{"compound": "L10 FePd", "space_group": "P4/mmm", "method": "r²SCAN", "bulk elastic modulus [GPa]": 179}
{"compound": "Bi2Te2O7", "space_group": "C2/m", "method": "r²SCAN", "bulk elastic modulus [GPa]": 34}
{"compound": "MnCo2Sn3", "space_group": "Cmmm, orthorhombic", "method": "r²SCAN", "bulk elastic modulus [GPa]": 98}
{"compound": "Mn3Si4O12", "space_group": "P-1", "method": "r2SCAN+U+rVV10", "bulk elastic modulus [GPa]": 76}
{"compound": "Nb2Fe3Sn", "space_group": "P63/mmc, hexagonal", "method": "r²SCAN", "bulk elastic modulus [GPa]": 157}
{"compound": "Fe6Be7", "space_group": "R-3m, rhombohedral", "method": "r²SCAN", "bulk elastic modulus [GPa]": 144}
{"compound": "Cd2SeI2", "space_group": "Cmc21, orthorhombic", "method": "r2SCAN+D4", "bulk elastic modulus [GPa]": 17}
{"compound": "CaCd7Al4As4S8", "space_group": "Cm, monoclinic", "method": "r2SCAN+rVV10", "bulk elastic modulus [GPa]": 57}
{"compound": "MnFe6In3GaTiO18", "space_group": "P312, trigonal", "method": "r2SCAN+U", "bulk elastic modulus [GPa]": 182}
{"compound": "MgAl2Se4", "space_group": "Pm, monoclinic", "method": "r2SCAN+rVV10", "bulk elastic modulus [GPa]": 40}
{"compound": "FeMoCl6", "space_group": "P-31m", "method": "r2SCAN+U+rVV10", "bulk elastic modulus [GPa]": 16}
{"compound": "LiFe3Pd4Al8", "space_group": "Pm-3m", "method": "r²SCAN", "bulk elastic modulus [GPa]": 135}
{"compound": "alpha-Al2S3", "space_group": "P61", "method": "r²SCAN", "bulk elastic modulus [GPa]": 36}
{"compound": "Ca3ZnCoO6", "space_group": "Cc, monoclinic", "method": "r2SCAN+U", "bulk elastic modulus [GPa]": 113}
{"compound": "Tl2YAuS3", "space_group": "C2/c", "method": "r2SCAN+rVV10", "bulk elastic modulus [GPa]": 47}
{"compound": "PbTiO3", "space_group": "Pcca, orthorhombic", "method": "r²SCAN", "bulk elastic modulus [GPa]": 50, "experiment": "PbTiO3 (P4mm): bulk modulus 81.56 GPa"}